Crystal	Space group	System	Method	Remark	Result
Ta2CN	Cmc21	(110) surface, 4.1 Å film	PBEsol	-	density of states within about 0.2 eV of the Fermi level 0.725 states/eV per atom
tetragonal MgHfPt<sub>2</sub>Bi<sub>2</sub>	I-42d	-	PBEsol	-	lowest optical phonon at the zone centre (negative if imaginary) 62.38 cm⁻¹
tetragonal Nb<sub>4</sub>Mn<sub>5</sub>Al	P4/mmm	neutral niobium on the aluminum site, vs. pure elements, 40 atoms/cell	r2SCAN	doubtful	formation energy 0.64 eV
trigonal CoAl<sub>5</sub>	P-3m1	gallium incorporated on the aluminum sublattice (site 2 of 3), 1 in every 20 substituted	HSE06	-	density of states within about 0.4 eV of the Fermi level 0.362 states/eV per atom